First-principles data

compound & case & theory & remark & result \\
\hline
RuAl(110) (clean surface) & surface Al atom (bonded to 6 Ru and Al, and to O of the adsorbate; 0.2 Å above the adsorbate-free surface's top heavy atom) beside reacted RuO4 (split into O2Ru (on Al and Ru) and 2 × O (on Al and Ru)), coverage 1.00 × 10¹⁴ cm⁻² & PBEsol ΔSCF on r2SCAN+rVV10 geometries & its lab check passed, but had no case like this; other products may be lower & Al 2p3/2 binding energy shift relative to the substrate peak 0.48 eV \\
bare α-Al2O3(0001) & surface Al atom (bonded to 3 O, and to As of the adsorbate; 0.2 Å above the adsorbate-free surface's top heavy atom) beside intact adsorbed AsH3, coverage 0.73 per nm² & r2SCAN ΔSCF on r2SCAN+rVV10 geometries & its lab check passed, but had no case like this & Al 2p3/2 binding energy shift relative to the substrate peak -0.19 eV; Al 2p3/2 BE shift from the substrate line (initial-state part only) -0.41 eV; Al 2p3/2 XPS shift due to final-state effects, measured from the substrate's own peak 0.22 eV \\